Simulation summary

Within DFT (r2SCAN), TaNbN [P31m] is found to have a density of states within about 0.4 eV of the Fermi level of 0.363 states/eV per atom. Within HSE06@PBE, As substituting for S in tetragonal SiS2 [I-42d] (6.25% As) (remark: doubtful) is found to have a calculated widest gap near the Fermi level of 1.837 eV and a calculated gap between filled and empty levels of 1.837 eV. A (110) slab of B2 MgRh (10.9 Å slab) was studied in DFT (PBEsol), where its work function equals 4.4 eV. The (11-20) surface of wurtzite GaAs [P63mc] (12.0 Å film) was studied in DFT (PBEsol), where its ionization potential equals 5.0 eV. As measured, GaAs (F-43m) has an ionisation energy of 5.47 eV (vacuum-cleaved surface). A (11-20) slab of ordered LiCd0.5Zn0.5P [R3m] (8.4 Å slab) was studied in DFT (PBE), where its mean distance to the nearest neighbour equals 2.479 Å, its distance between the film's outermost nuclei equals 6.684 Å and its shortest distance between two atoms equals 2.380 Å. A (100) slab of Ga2AlNP2 [Imm2] (5.4 Å slab) was studied in HSE06@PBE, where its ionization potential equals 5.5 eV. ordered Hf0.5Zr0.5O2 [I41/a] was studied in DFT (PBEsol), where its volume equals 11 Å³ per atom. Within MACE-MPA-0 (machine-learned potential), MoSi2-type Au2Al is found to have a volume of 17 Å³ per atom.